First-principles data

compound, space group, functional, result
Ir4GeSi3, Pm, DFT-r2SCAN, electronic density of states N(EF) with SO coupling 0.46 per eV per atom
triclinic Li4 Mo5 O17, #2, DFT-r2SCAN, minimum Mo–O interatomic distance 1.70 Å; minimum Li–O interatomic distance 1.95 Å
hexagonal Gd2O2S, -, DFT-r2SCAN, E(VB) − E(VB−1) in the spin channel of the valence-band maximum 0.00 eV
triclinic Fe1 Mg1 O14 P4 V1, #1, r2SCAN+U, hole band mass in a direction inclined at 7° to [100] 9.2 m_0; hole effective mass along a direction 15° from [1−1−1] 29 m_0
orthorhombic Ag2 Cs2 S4 Zr1, #21, r2SCAN+rVV10, mean atoms-in-molecules (AIM) charge on Cs 0.81 e; mean atoms-in-molecules (AIM) charge on Ag 0.30 e; mean atoms-in-molecules (AIM) charge on Zr 1.97 e; mean atoms-in-molecules (AIM) charge on S -1.05 e
tetragonal Ca1 Mg4 Sn3, #123, DFT-r2SCAN, spectral reflectance R(λ) at 450 nm 58 %; spectral reflectance R(λ) at 550 nm 54 %; spectral reflectance R(λ) at 633 nm 51 %; spectral reflectance R(λ) at 650 nm 50 %
cubic Au1 Ni1 Ta6, #200, DFT-r2SCAN, enthalpy of formation -0.05 eV atom⁻¹
orthorhombic Pd1 Ti1 Zn6, #38, DFT-r2SCAN, unsigned quadrupole coupling constant (QCC) of Pd 31.6 MHz; Pd NQR frequency ν_NQR (highest line) 9.19 MHz